Computed values

ZrSi3C2Ge2 in P3m1
functional: r2SCAN meta-GGA
volume: 15.2 Å^3/atom

Ge4ScBi3Te10 in Pm, -0.75% (001) biaxial strain
functional: r2SCAN meta-GGA
average of the two in-plane principal stresses (tension taken as positive): -0.736 GPa

Ti2Si3C5 in P3m1
functional: PET-OMat-S (machine-learned potential)
remark: without LO-TO splitting
highest phonon wavenumber at q = 0 (without LO–TO splitting): 820 cm⁻¹

Pt4SiGe3 in Pm, +2% (100) biaxial strain
functional: r2SCAN meta-GGA
density of states N(E) averaged over approximately E_F ± 0.2 eV: 0.271 states/eV per atom
energy relative to the unstrained structure: 8.446 meV/atom
average of the two in-plane principal stresses (tension taken as positive): 4.035 GPa

CuSe, sheet, on the lattice of FeSe
functional: SevenNet-l3i5 (machine-learned potential)
remark: without LO-TO splitting
highest phonon wavenumber at q = 0 (without LO–TO splitting): 254 cm⁻¹

Li2SrTaNbO7 in Cmmm
functional: DFT (PBE)
harmonic mean of the directional hole effective masses: 1.631 m_e

In3Ga4AlSe8 in P3m1, +1% uniaxial strain along [1-100]
functional: MACE-MPA-0+D3(BJ) (machine-learned potential)
volume: 26.7 Å^3/atom

NaCu3Ru2S6 in C2/m
functional: rev-vdW-DF2
formation energy: -0.36 eV/atom

Hf2Zr3VN6 in C2, uniaxial strain ε = -3% along [010]
functional: MACE-MPA-0 (machine-learned potential)
energy relative to the unstrained structure: 10.23 meV/atom
σ (uniaxial, tension positive): -9.482 GPa

1T-HfSe2, -1.5% (0001) biaxial strain
functional: DFT-LDA
frequency of the lowest Γ-point optical mode (negative values denote imaginary frequencies): 105.2 cm⁻¹

Na2TaNbO6 in Fm-3m, +2% uniaxial strain along [110], other dimensions held
functional: DFT (PBEsol)
energy relative to the unstrained structure: 4.740 meV/atom
σ (uniaxial, tension positive): 6.509 GPa

FeCo2Ni in P4/mmm
functional: MACE-MPA-0 (machine-learned potential)
frequency of the lowest Γ-point optical mode (negative values denote imaginary frequencies): 153.4 cm⁻¹